Computed values

crystal, space group, system, functional, remark, substitutional energy [eV]
BaPtGe3, I4mm, "Fe substituting for Pt, 1 in 5", HSE06, -, 3.72
ZrNi2Si2, I4/mmm, "Co substituting for Si, 1 in 10", HSE06, -, 3.26
La₈NP₃S₃, No. 166, "As-for-P substitution (As_P), 1 in 6", PET-OMAD-S (machine-learned potential), -, 0.04
Cu2InGaS4, I-42m, "Pb substituting for Cu, 1 in 8", mBEEF, doubtful: it includes the strain energy of another functional's geometry, 2.12
Ta3MoS6Se2, Imm2, "N substituting for S (site 2 of 3), 1 in 12", r2SCAN+SOC, doubtful: it includes the strain energy of another functional's geometry, 1.22
GaAl4P2As3, Cm, "In substituting for Al (site 3 of 4), 1 in 12", PET-MAD-S 1.6+D3(BJ) (machine-learned potential), -, 0.63
AgAu₆In₂Sb, No. 8, "Pb-for-In substitution (Pb_In) (10-fold site), 1 in 6", mBEEF, doubtful: it includes the strain energy of another functional's geometry, 0.61
Zr2V3Cr, R-3m, "Na substituting for Zr, 1 in 8", vdW-DF2, doubtful: it includes the strain energy of another functional's geometry, 2.71
Fe₁₃Ge₃, No. 221, "Al-for-Fe substitution (Al_Fe) (site 2 of 4), 1 in 26", r2SCAN, -, -0.24
Mg₃Pb₅S₇Se, No. 8, "Te-for-S substitution (Te_S) (site 7 of 7), 1 in 21", PET-OMat-S (machine-learned potential), -, 0.82
ScIn2N3, P-3m1, "Ti substituting for Sc, 1 in 4", HSE06, doubtful: it includes the strain energy of another functional's geometry, 1.46
CaGe₃Zn₄, No. 123, "Ga-for-Ge substitution (Ga_Ge) (5-fold site), 1 in 12", r2SCAN, -, -0.30
AuSnZr₆, No. 200, "Ga-for-Sn substitution (Ga_Sn), 1 in 4", PBEsol, -, 0.29
MgO₄Zn₃, No. 65, "Sn-for-Zn substitution (Sn_Zn) (site 2 of 2), 1 in 12", r2SCAN, -, 3.25
double perovskite strontium aluminum tantalate, No. 225, "Ga-for-Ta substitution (Ga_Ta), 1 in 4", r2SCAN, -, 8.58
Mg₂Pt₉Y, No. 123, "Cd-for-Mg substitution (Cd_Mg), 1 in 4", MACE-MPA-0 (machine-learned potential), -, 1.67
PdZn₈, No. 139, "Mg-for-Zn substitution (Mg_Zn) (next to 2 Pd and 10 Zn), 1 in 24", r2SCAN, -, -0.12
Al₂N₄ScY, No. 160, "Pb-for-Y substitution (Pb_Y), 1 in 4", PBEsol, -, 5.88
hcp metallic silver, -, "substitutional Pb (Pb_Ag), 1 in 36", optB88-vdW, doubtful: it includes the strain energy of another functional's geometry, 0.30
CaCo2Ga3, Cmcm, "Ge substituting for Ga (9-fold site), 1 in 12", PBEsol, -, -0.03
1T-platinum disulphide, No. 164, "Fe-for-Pt substitution (Fe_Pt), 1 in 9", LDA, doubtful: it includes the strain energy of another functional's geometry, 0.10
NZr₆, No. 12, "As-for-N substitution (As_N), 1 in 4", r2SCAN, -, 3.28
AsSbSe₂Y₄, No. 10, "Ga-for-As substitution (Ga_As), 1 in 4", BEEF-vdW, doubtful: it includes the strain energy of another functional's geometry, 1.84
HfMo₃Si₈Ti₄, No. 25, "Ga-for-Si substitution (Ga_Si) (site 2 of 4), 1 in 16", PBEsol, -, 0.34
monoclinic lanthanum orthotantalate, -, "Hf-for-La substitution (Hf_La), 1 in 4", r2SCAN, doubtful, 2.26
Ni₅Pu, No. 191, "Co-for-Ni substitution (Co_Ni) (6-fold site), 1 in 30", PBEsol, doubtful, 0.13
La₇Ni₁₆, No. 42, "Co-for-Ni substitution (Co_Ni) (6-fold site), 1 in 32", HSE06, -, 1.44
AsLiO₄Rb₂, No. 36, "N-for-O substitution (N_O) (site 3 of 3), 1 in 24", SevenNet-0+D3(BJ) (machine-learned potential), -, 4.57
RuTa₆V, No. 139, "Sn-for-vanadium substitution (Sn_V), 1 in 4", HSE06, -, 0.99
Na₃MoCl₆ (sodium hexachloromolybdate(III)), No. 163, "Cr-for-Mo substitution (Cr_Mo), 1 in 4", r2SCAN, -, -1.19
Fe₃MnSe₄, No. 111, "P-for-Se substitution (P_Se), 1 in 16", r2SCAN, doubtful: it includes the strain energy of another functional's geometry, 0.76
wakefieldite (yttrium vanadate), -, "Sc-for-vanadium substitution (Sc_V), 1 in 6", r2SCAN+rVV10, -, 4.82